formula  case  functional  remark  result
bare NiAl(110) surface  surface Al atom (bonded to 6 Ni and 4 Al, and to B of the adsorbate; level with the adsorbate-free surface's top heavy atom; one of 2 alike) beside reacted B2H6 (split into B2H5 (on Al and Ni) and H (on Ni)), adsorption density 1.08 nm⁻²  PBEsol ΔSCF on r2SCAN+rVV10 geometries  its lab check passed, but had no case like this; other products may be lower  core-level Al 2p3/2 binding-energy shift (relative to the substrate's own line) 0.27 eV
clean (0001) face of Al2O3 in the alpha phase  surface Al atom (bonded to 5 O; 0.7 Å below the adsorbate-free surface's top heavy atom) beside reacted SiF2 (split into Si (on O) and 2 × F (on Al)), adsorption density 0.73 nm⁻²  r2SCAN ΔSCF on r2SCAN+rVV10 geometries  its lab check passed, but had no case like this; other products may be lower  core-level Al 2p3/2 binding-energy shift (relative to the substrate's own line) 0.07 eV; initial-state part of the Al 2p3/2 shift (relative to the substrate's own line) -0.12 eV; final-state (screening) part of the Al 2p3/2 shift (relative to the substrate's own line) 0.19 eV
(101) face of alpha-cristobalite SiO2 carrying 4.9 hydroxyls per square nanometre as single silanols  Al atom (in AlCl3; bonded to 3 Cl, and to O of the surface; one of 2 alike) of reacted Al2Cl6 (split into 2 × AlCl3 (on O)), adsorption density 0.61 nm⁻²  PBEsol ΔSCF on r2SCAN+rVV10 geometries  not checked against measurements; other products may be lower  core-level Al 2p3/2 binding-energy shift (relative to Al bonded to 4 Cl in gaseous Al2Cl6) -1.83 eV
amorphous InGaZnO4 with a surface OH density of 6.9 nm⁻²  Al atom (in C4H10Al; bonded to 2 C, and to 2 O of the surface) of reacted AlEt3 (split into C4H10Al (on O) and C2H5 (on Ga)), adsorption density 0.86 nm⁻²  HSE06 ΔSCF on r2SCAN+rVV10 geometries  not checked against measurements; one small patch, and a learned potential made the glass; the surface is metastable, as it has a lower form; other products may be lower  core-level Al 2p3/2 binding-energy shift (relative to Al bonded to 3 C in gaseous AlEt3) -1.00 eV
AlN(0001), with NH2 on three in four of the top Al atoms and NH3 on the rest  Al atom (bonded to 3 Cl, and to 3 N of the surface) of intact adsorbed AlCl3, coverage 1.00 per nm²  r2SCAN ΔSCF on r2SCAN+rVV10 geometries  not checked against measurements; the slab has an unscreened polarization field  core-level Al 2p3/2 binding-energy shift (relative to Al bonded to 3 Cl in gaseous AlCl3) -5.01 eV; initial-state part of the Al 2p3/2 shift (relative to Al bonded to 3 Cl in gaseous AlCl3) -3.53 eV; final-state (screening) part of the Al 2p3/2 shift (relative to Al bonded to 3 Cl in gaseous AlCl3) -1.48 eV
clean C54 TiSi2(001) surface  Al atom (in AlCl3; bonded to 3 Cl, and to 2 Si and 2 Ti of the surface) of reacted AlCl3 (inserted into a surface bond), adsorption density 0.64 nm⁻²  r2SCAN ΔSCF on r2SCAN+rVV10 geometries  not checked against measurements; the thin slab distorts; the surface is metastable, as it has a lower form; other products may be lower  core-level Al 2p3/2 binding-energy shift (relative to Al bonded to 3 Cl in gaseous AlCl3, after adding the adsorbate-free surface's work function) -4.40 eV; initial-state part of the Al 2p3/2 shift (relative to Al bonded to 3 Cl in gaseous AlCl3, after adding the adsorbate-free surface's work function) -1.01 eV; final-state (screening) part of the Al 2p3/2 shift (relative to Al bonded to 3 Cl in gaseous AlCl3, after adding the adsorbate-free surface's work function) -3.39 eV
fluorinated MgO(111), with 13.1 bridging F per nm²  Al atom (bonded to 3 Cl, and to F of the surface) of intact adsorbed AlCl3, coverage 1.09 per nm²  HSE06 ΔSCF on r2SCAN+rVV10 geometries  not checked against measurements  core-level Al 2p3/2 binding-energy shift (relative to Al bonded to 3 Cl in gaseous AlCl3) -1.86 eV
gaseous tris(dimethylamido)aluminium (Al(NMe2)3)  Al atom (bonded to 3 N), gas phase, single molecule  HSE06 ΔSCF on r2SCAN+rVV10 geometries  its lab check passed, but lacked some of these elements  core-level Al 2p3/2 binding-energy shift (relative to Al bonded to 3 Cl in gaseous AlCl3) -3.95 eV
bare RuAl(110)  surface Al atom (bonded to 6 Ru and 2 Al, and to Mo of the adsorbate; 0.3 Å below the adsorbate-free surface's top heavy atom) beside intact adsorbed MoCl5, coverage 1.00 per nm²  r2SCAN ΔSCF on r2SCAN+rVV10 geometries  its lab check passed, but had no case like this; at best metastable, as a reacted form is lower  core-level Al 2p3/2 binding-energy shift (relative to the substrate's own line) -0.20 eV; initial-state part of the Al 2p3/2 shift (relative to the substrate's own line) -0.07 eV; final-state (screening) part of the Al 2p3/2 shift (relative to the substrate's own line) -0.13 eV
clean c-TaN(100) with a distorted structure  Al atom (bonded to 3 C, and to N of the surface) of intact adsorbed AlMe3, adsorption density 0.65 nm⁻²  PBEsol ΔSCF on r2SCAN+rVV10 geometries  not checked against measurements; the thin slab distorts; the surface is metastable, as it has a lower form; the slab is probably too thin, so it may be 0.4 eV off  core-level Al 2p3/2 binding-energy shift (relative to Al bonded to 3 C in gaseous AlMe3, after adding the adsorbate-free surface's work function) -2.15 eV
hydroxylated m-HfO2(-111) slab with 2.3 singly coordinated and 2.3 bridge-bonded OH groups per nm² of surface  Al atom (bonded to 2 C and Cl, and to O of the surface) of intact adsorbed AlMe2Cl, adsorption density 0.76 nm⁻²  HSE06 ΔSCF on r2SCAN+rVV10 geometries  not checked against measurements  core-level Al 2p3/2 binding-energy shift (relative to Al bonded to 2 C and Cl in gaseous AlMe2Cl) -2.34 eV